Simulation summary

compound  space group  method  remark  magnetic moment [μB per atom]
UTiNb2O10  Fddd  r2SCAN+rVV10  -  0.00
Y7Al24TiO48  C2  r2SCAN  the magnetic order is undecided  0.01